Calculated properties

O2 on EtCp-precovered Rh(111) (1.9 EtCp/nm²), slab cell with a surface area of 1.57 nm² / r²SCAN+rVV10//rev-vdW-DF2 (remark: the same calculation in rev-vdW-DF2 missed its lab check on clean surfaces; the slab's lower magnetic state isn't used) / adsorption energy E_ads (negative = bound) -2.00 eV
adsorbed AlCl3 on hydroxylated bixbyite-type Y2O3(111), 3.1 bridging OH/nm², adsorbed without dissociation, 0.52/nm² / r²SCAN+rVV10 (remark: not checked against measurements; counts from the monomer, though the vapour can be largely dimers) / adsorption energy (negative if bound) -4.12 eV
CF2 on a single free h-BN sheet, adsorbed without dissociation, 0.74/nm² / RPBE-D3//r²SCAN+rVV10 (remark: not checked against measurements) / adsorption energy (negative if bound) -0.12 eV
BuSH adsorbed on hydroxylated monoclinic HfO2(-111), with 2.3 terminal OH and 2.3 bridging OH per nm², adsorbed without dissociation, 0.76/nm² / HSE06-D3//r²SCAN+rVV10 (remark: not checked against measurements) / adsorption energy (negative if bound) -1.35 eV
N2 adsorbate on the Co/Si-terminated CoSi2(110) facet / RPBE//rev-vdW-DF2 (remark: the same calculation in rev-vdW-DF2 missed its lab check) / adsorption energy E_ads (negative = bound) -0.30 eV / E_form using NH3 gas and H2 gas as references 1.31 eV
tmeda adsorbed on Si-terminated NiSi2(111), tmeda: tetramethylethylenediamine / rev-vdW-DF2 (remark: this method missed its lab check) / adsorption energy E_ads (negative = bound) -1.52 eV / formation energy (gas-phase references: CH4, NH3, H2) 4.23 eV
SiMe2(NMe2)2 adsorbed on β-Si3N4(0001) with 6.0 F and 6.0 NH per nm², coverage 0.67 per nm², intact / ωB97M-V//r²SCAN+rVV10 (remark: not checked against measurements) / adsorption energy (negative if bound) -0.59 eV
SiH2(NEt2)2 adsorbed on 4H-SiC(0001), with one OH on each top Si atom, coverage 0.56 per nm², intact / RPBE-D3//r²SCAN+rVV10 (remark: not checked against measurements; an idealized termination) / adsorption energy (negative if bound) -0.63 eV
HNMe2 adsorbed on Si0.5Ge0.5(100)-(2×1), with one H on each dimer atom, adsorbed without dissociation, 0.82/nm² / ωB97M-V//r²SCAN+rVV10 (remark: not checked against measurements; one random arrangement of the alloy) / adsorption energy (negative if bound) -0.38 eV
adsorbed Mo(CO)6 on Si(110):H with every surface Si site bearing one H, adsorbed without dissociation, 0.80/nm² / ωB97M-V//r²SCAN+rVV10 (remark: not checked against measurements) / adsorption energy (negative if bound) -0.39 eV
acetic acid adsorbed on a free monolayer of MoS2, coverage 0.72 per nm², intact / RPBE-D3//r²SCAN+rVV10 (remark: not checked against measurements) / adsorption energy (negative if bound) -0.29 eV
cyclo[CH2CH2CH2CHCH]* on Si-terminated HfSi(210) (b < c < a setting) / RPBE//rev-vdW-DF2 (remark: the same calculation in rev-vdW-DF2 missed its lab check) / adsorption energy E_ads (negative = bound) -0.04 eV / E_form using CH4 gas and H2 gas as references 5.33 eV